First-principles data

[HSE06-D3(BJ)//r²SCAN+rVV10] OH-terminated α-cristobalite SiO₂(101) with 4.9 OH nm⁻² as single silanols, reaction Zn-O-H* + SiH(NMe2)3 → Zn-O-SiH(NMe2)2* + HNMe2 (next cycle's ligand exchange; following O-H* + ZnMe2 → O-ZnMe* + CH4 and then O-ZnMe* + H2O → O-Zn(OH)* + CH4; the grafted Zn is bonded to one O and one OH of the surface), 1.63 nm² cell (remark: the reference surface relaxed to a lower form): computed gap of the thin slab with its surface states (before the step) = 6.75 eV, highest occupied level of the slab (before the step, relative to vacuum) = -8.25 eV, lowest unoccupied level of the slab (before the step, relative to vacuum) = -1.50 eV, computed gap of the thin slab with its surface states (at the transition state) = 5.25 eV, computed gap of the thin slab with its surface states (after the step, with any gaseous product gone) = 5.15 eV, highest occupied level of the slab (after the step, with any gaseous product gone, relative to vacuum) = -6.15 eV
[HSE06-D3(BJ)//r²SCAN+rVV10] hydroxyl-covered α-phase Al₂O₃(0001), terminal OH 5.1 nm⁻², bridging OH 5.1 nm⁻², etch step *Al + *OH + HCl(g) → *Al-Cl + H2O(g) (HCl turning OH into H2O), 1.37 nm² cell: computed gap of the thin slab with its surface states (before the step) = 6.73 eV, highest occupied level of the slab (before the step, relative to vacuum) = -8.36 eV, lowest unoccupied level of the slab (before the step, relative to vacuum) = -1.63 eV, computed gap of the thin slab with its surface states (after the step, with any gaseous product gone) = 6.75 eV, highest occupied level of the slab (after the step, with any gaseous product gone, relative to vacuum) = -8.58 eV, lowest unoccupied level of the slab (after the step, with any gaseous product gone, relative to vacuum) = -1.82 eV
[HSE06-D3(BJ)//r²SCAN+rVV10] Br/Ge(111) at a coverage of one Br on every top-layer Ge atom, etch step (*Ge)3GeBr + Br2(g) → (*Ge)2GeBr2 + *GeBr (Br2 breaking the Ge-Ge back bond), 1.25 nm² cell (remark: its k-points omit Γ, so the gap may be too wide): computed gap of the thin slab with its surface states (before the step) = 1.68 eV, highest occupied level of the slab (before the step, relative to vacuum) = -6.07 eV, lowest unoccupied level of the slab (before the step, relative to vacuum) = -4.39 eV
[HSE06-D3(BJ)//r²SCAN+rVV10] Si0.5Ge0.5(100)-(2×1), with one H on each dimer atom, etch step (*Ge)2(*SiH)Ge• + CH3F(g) → (*Ge)2(*SiH)GeF + CH3(g) (the dangling bond taking F from CH3F), 1.22 nm² cell (remark: its k-points omit Γ, so the gap may be too wide; one random arrangement of the alloy): computed gap of the thin slab with its surface states (before the step) = 1.23 eV, highest occupied level of the slab (before the step, relative to vacuum) = -5.16 eV, lowest unoccupied level of the slab (before the step, relative to vacuum) = -3.93 eV, computed gap of the thin slab with its surface states (at the transition state) = 0.97 eV, computed gap of the thin slab with its surface states (after the step, with any gaseous product gone) = 2.04 eV, highest occupied level of the slab (after the step, with any gaseous product gone, relative to vacuum) = -5.60 eV
[r²SCAN+rVV10] Si(110), with one F on each top Si atom, etch step (*Si)(*SiF)2SiF + NH3(g) → (*Si)(*SiF)2Si(NH2) + HF(g) (NH3 replacing F), 1.25 nm² cell (remark: its k-points omit Γ, so the gap may be too wide): computed gap of the thin slab with its surface states (before the step) = 2.00 eV, computed gap of the thin slab with its surface states (after the step, with any gaseous product gone) = 2.01 eV
[HSE06-D3(BJ)//r²SCAN+rVV10] β-Si₃N₄(0001) with NH₂ at 6.0 × 10¹⁴ cm⁻² and NH at 6.0 × 10¹⁴ cm⁻², reaction N-H* + N-Ga(NH2)2* → (N)2Ga(NH2)* + NH3 (condensation; following N-H* + GaMe3 → N-GaMe2* + CH4 and then N-GaMe2* + NH3 → N-GaMe(NH2)* + CH4 and then N-GaMe(NH2)* + NH3 → N-Ga(NH2)2* + CH4; the grafted Ga is bonded to one N and one NH2 of the surface), 1.50 nm² cell: computed gap of the thin slab with its surface states (before the step) = 4.24 eV, highest occupied level of the slab (before the step, relative to vacuum) = -5.10 eV, lowest unoccupied level of the slab (before the step, relative to vacuum) = -0.86 eV, computed gap of the thin slab with its surface states (after the step, with any gaseous product gone) = 4.24 eV, highest occupied level of the slab (after the step, with any gaseous product gone, relative to vacuum) = -5.16 eV, lowest unoccupied level of the slab (after the step, with any gaseous product gone, relative to vacuum) = -0.92 eV